Crystal & Space group & Case & Functional & Remark & Result \\
\hline
non-crystalline SiO2 of normal mass density from a bond-switching simulation & - & reaction Si-O + NH3 → Si-NH2 + H-O of one molecule with one Si-O bond, at one 1.61 Å bond picked as typical, with the attacked Si bonded to 4 O, and the leaving O to 2 Si at an angle of 146° to the bond & r2SCAN+rVV10 & barely checked against measurements; the glass is a bond-switching model; other bonds change too; probably about 0.2 eV too low, to judge by coupled cluster on molecules; includes the molecule's move from another atom, where it may react more easily & reaction barrier measured from the molecule's most stable state beside the bond 1.93 eV \\
polar orthorhombic (Pca21) HfO2 with La on 6.25% of the cation sites and compensating vacancies on 1.56% of the O sites & - & stress-free, one quasi-random Hf30La2O63 cell, single domain, axis 1 the long one and 3 along the polarization as counted from fluorite & r2SCAN+rVV10 & not checked against measurements & elastic constant C11 369 GPa; elastic constant C22 376 GPa; elastic constant C33 378 GPa; elastic constant C23 128 GPa; elastic constant C13 113 GPa; elastic constant C12 143 GPa \\
the gas-phase dissociative ionization e⁻ + Ni(EtCp)H → NiH + EtCp⁺ + 2 e⁻ & - & - & PBE0-D3(BJ)//ωB97X-D3(BJ) & not checked against measurements; a ground state's spin is unsure & thermochemical threshold at 0 K 10.58 eV \\
MoOCl4(ads) → MoCl4(ads) + O(ads) on Mo(110) at an O precoverage of 10.7 nm⁻² & - & 1.12 nm² cell & harmonic transition-state theory on rev-vdW-DF2 & this method missed its lab check on clean surfaces' barriers; the layer has a lower arrangement that the search missed; the barrier may be far too high, as the path may not begin at the reactant's lowest pose; the layer rearranges into a higher form than its reference, and a lower one may exist; may be too fast, as any rise to the separated fragments isn't counted & log10 γ (reaction probability per gas-phase collision with the surface, no blocking by the layer, 300 °C) 0.0 \\
zincblende carborundum & - & iron-for-carbon substitution, charge +1, 1 unpaired electron, Fe relaxed off the site, like an interstitial beside a vacancy, no free-carrier scattering & PBEsol (partly with r2SCAN force constants) + T-matrix and Boltzmann transport & the same calculation in r2SCAN missed its lab check on dopants that give free carriers; the defect's scattering is probably a little low; leaves out scattering by the defect's spin or reorientation; may not be converged in the phonon mesh; from a small supercell, whose images affect the defect strongly; rough, as it relaxed to another structure than r2SCAN's; that move may be an artifact of one k-point; sensitive to a small gap between the defect's levels & defect density required to reduce the lattice thermal conductivity by 10% at 300 K 1.7e+18 cm⁻³; defect density required to reduce the lattice thermal conductivity by 50% at 300 K 2.9e+19 cm⁻³ \\
clean W(110) & - & C atom (in CH3; bonded to 3 H, and to 3 W of the surface) of reacted AlMe2(OiPr) (split into C4H10AlO (on W) and CH3 (on W)), coverage 0.88 per nm² & r2SCAN ΔSCF on r2SCAN+rVV10 geometries & not checked against measurements; other products may be lower & ΔEB(C 1s) relative to C bonded to 3 H and Al in AlMe2(OiPr)(g), after adding the adsorbate-free surface's work function Φ -0.22 eV; initial-state part of the C 1s shift (relative to C bonded to 3 H and Al in gaseous AlMe2(OiPr), after adding the adsorbate-free surface's work function) 3.01 eV; final-state (screening) part of the C 1s shift (relative to C bonded to 3 H and Al in gaseous AlMe2(OiPr), after adding the adsorbate-free surface's work function) -3.23 eV \\
InAs & F-43m & antiphase boundary on (110), after sliding sideways from the ideal structure, with 2×10²⁰ free electrons per cm³ & HSE06 on r2SCAN geometries & not checked against measurements; the cell has little or no gap & fault energy per unit area 434 mJ/m² \\
dissociation of adsorbed SiI3OC(CH3)(CHC(CH3)(O)) into adsorbed SiI2OC(CH3)(CHC(CH3)(O)) and an adsorbed I atom on the Si-terminated (111) surface of NiSi2 & - & - & r2SCAN+rVV10//rev-vdW-DF2 & not checked against measurements; a lower, chelated state may have been missed & reaction energy at infinite separation of the adsorbed species -1.24 eV \\
oxidation of the Ge–H bond in the SiGe cluster model Ge(SiH3)F2–H by HO2⁻ in water & - & 3 further explicit waters, etchant at 1 mol/L, multistep oxidation & ωB97M-V/SMD//B3LYP-D4 & this method missed its lab check; probably too high, as this functional overestimates saddles with a long O-O bond; ωB97M-V's barriers for Ge and SiGe are far above those from measured etch rates & contribution of the gas-phase electronic energy to Δ‡G at T = 25 °C 150.5 kJ mol⁻¹; continuum solvation term of the activation Gibbs energy ΔG‡ at 25 °C -8.4 kJ mol⁻¹; ZPE contribution to ΔG‡ at 25 °C -14.1 kJ mol⁻¹; thermal enthalpy term ΔH‡_therm of the Gibbs energy of activation at 25 °C 1.7 kJ mol⁻¹; entropic contribution (−TΔS‡) to the Gibbs free energy of activation at 25 °C -3.8 kJ mol⁻¹ \\
gaseous BFBr & - & name: bromofluoroboron & ωB97X-D3(BJ) & - & E_ZPE 0.145 eV \\
am-InGaZnO4 & - & O atom (bonded to 1 In, 1 Ga and 2 Zn; 2.85 Å from the defect) at an O vacancy holding one H (charge -1; as H on metal; the missing O was bonded to 2 In, 1 Ga and 1 Zn; nearest metals Zn at 1.6 Å, Ga at 2.2 Å, In at 2.4 Å, Ga at 3.1 Å and In at 3.3 Å) & DFT-r2SCAN & not checked against measurements; a learned potential made the glass; metals trap two of the electrons, and in HSE06 such forms are almost never as stable as charge +1; without the cell's charged background, about 0.2 eV higher per unit of positive charge; with the core hole its sign may differ & initial-state O 1s binding energy relative to the average for oxygen in the defect-free film 0.15 eV; initial-state chemical shift of the O 1s XPS binding energy from the same atom's defect-free value 0.14 eV \\
gas-phase protolysis Ru(EtCp)(dmpd) + N2H4 → Ru(NH2NH)(EtCp) + Hdmpd & - & Hdmpd: 2,4-dimethyl-1,3-pentadiene, dmpd: 2,4-dimethylpentadienyl & ωB97M-V//ωB97X-D3(BJ) & this method missed its lab check on transition metals' reaction enthalpies & reaction enthalpy ΔHr (298 K) 150.6 kJ mol⁻¹; reaction Gibbs energy ΔrG at 100 °C and 1 bar 127.4 kJ mol⁻¹; reaction Gibbs energy ΔrG at 200 °C and 1 bar 121.8 kJ mol⁻¹; reaction Gibbs energy ΔrG at 300 °C and 1 bar 116.4 kJ mol⁻¹; reaction Gibbs energy ΔrG at 400 °C and 1 bar 111.0 kJ mol⁻¹ \\
OH-terminated amorphous Al2O3 (7.2 OH nm⁻²) & - & Mo(CO)6 adsorbed on a full inhibitor layer of butylphosphonic acid (bound by BuPO3H2 + OH* → PC4H10O3* + H2O; 5.4 per nm²), 1.11 nm² cell & HSE06-D3(BJ)//r2SCAN+rVV10 & not checked against measurements; one patch of a glass that a learned potential made; the reference layer relaxed to a lower form; the slab has a lower form & E_ads of the molecule (negative = bound) -0.49 eV \\
otherwise H-covered GaN(0001) & - & reaction NH3(g) + CH3* → NH2* + CH4(g) (exchange with a surface group; the molecule's H atom bonds to the surface group's C atom, and the rest of the molecule stays on the surface) at a surface B atom next to Ga, H on three top atoms in four, a neighbouring Ga bears H, 1.05 nm² cell & ωB97M-V//r2SCAN+rVV10 & not checked against measurements & forward reaction barrier from the adsorbed state 2.14 eV; ΔETS with reactants at infinite separation as reference 0.18 eV; reverse barrier from the adsorbed products 1.37 eV \\
reaction MeCpH* → (MeCp)* + H* on Pt(111) & - & MeCpH: 1-methylcyclopentadiene & rev-vdW-DF2 & - & C-H bond length in the transition state (breaking bond) 1.54 Å; magnitude of the TS imaginary frequency with the slab atoms held fixed 637 cm⁻¹; total net Bader charge of the adsorbed species in the TS geometry 0.25 e; zero-point vibrational energy correction to the forward reaction barrier -0.19 eV \\
the reaction TaI3* → TaI2* + I* on N-terminated ε-TaN(10-11) & - & - & rev-vdW-DF2 & this method missed its lab check & energy barrier for the surface reaction from the adsorbed initial state 0.03 eV \\
amorphous Ga-Zn mixed oxide with a molar Ga-to-Zn ratio of 1:1 & - & O atom (bonded to 3 Zn; 3.35 Å from the defect) at an O vacancy (charge +2; the missing O was bonded to 2 Ga and 2 Zn; nearest metals Ga at 1.8 Å, Ga at 2.4 Å, Zn at 2.5 Å, Zn at 2.8 Å and Zn at 2.8 Å) & LAK on r2SCAN geometries & such values missed their lab check; a learned potential made the glass; includes a lasting rearrangement of the glass & ¹⁷O C_Q 3.29 MHz \\
180° domain wall on the (10-10) plane in wurtzite Al0.574Mg0.213Zr0.213N & - & the zigzag inversion boundary IDB*, one random arrangement of 216 sites & r2SCAN+rVV10 & - & cell length a (monodomain) 3.290 Å; single-domain lattice parameter c 5.029 Å \\
reaction MoCl5(g) + 2 SiCl4(g) + 13/2 H2(g) → MoSi2(s) + 13 HCl(g) & - & - & optB88-vdW//rev-vdW-DF2 & this method missed its lab check, putting depositions too far uphill & ΔE_rxn (electronic) 6.16 eV; Gibbs free energy change at 200 °C for gaseous reactants and products each at 1 bar 3.62 eV; Gibbs free energy change at 300 °C for gaseous reactants and products each at 1 bar 3.09 eV; Gibbs free energy change at 400 °C for gaseous reactants and products each at 1 bar 2.56 eV \\
CO on bare TiN(111) (Ti termination) & - & coverage 1.08 per nm², intact & rev-vdW-DF2 & - & length of the shortest adsorbate-to-surface C-Ti bond 1.99 Å \\
the gas-phase dissociative ionization e⁻ + TaHF4 → TaHF3⁺ + F + 2 e⁻ & - & - & ωB97M-V//ωB97X-D3(BJ) & not checked against measurements & thermochemical threshold at 0 K 13.69 eV \\
zincblende Ge0.5Si0.5 & - & bromine-for-germanium substitution & DFT-HSE06 & a charge may not be stable; a lower state may be missing & trap level Et − Ev (+1/+2) 0.17 eV; trap depth Ec − Et (+1/+2) 0.92 eV \\
aqueous [SbF6]⁻ & - & octahedral, singlet & B3LYP-D4/C-PCM with no outer waters & - & zero-point energy 32.1 kJ mol⁻¹; harmonic wavenumber of the Sb–ligand breathing mode (symmetric stretch) 586 cm⁻¹; coordination number of antimony 6 \\
intermediate of the gas-phase ligand exchange NiCp2 + AlCl3 → NiCpCl + AlCpCl2 & - & triplet, with both the old and the new bonds & r2SCAN-D4//ωB97X-D3(BJ) & not checked against measurements & ΔH(298 K) relative to separated reactants -60.0 kJ mol⁻¹ \\